{"compound": "monoclinic TlVO₃", "space_group": "P2₁/m, #11", "method": "r2SCAN+U+rVV10", "B_0 [GPa]": 35}
{"compound": "Ag8Ru8O27", "space_group": "P-4m2", "method": "r2SCAN+U", "B_0 [GPa]": 149}